Computed values

Compound	Symmetry	Theory	Result
AuInS$_2$	R-3m	r²SCAN	m$_n$* parallel to the (001) plane 0.28 m₀; electron effective mass along the c axis 0.16 m₀
Fe5Rh6Pt	Cmmm	r²SCAN	saturation magnetic polarisation J$_s$ 1.63 T; spin polarization at the Fermi level -48 %
Pb$_5$MnSb$_2$O$_{11}$	Cmcm	r²SCAN+U	average electron effective mass 0.29 m₀
Rb$_7$Au$_5$H$_2$	Immm	r²SCAN	mean atomic volume 32.9 Å³/atom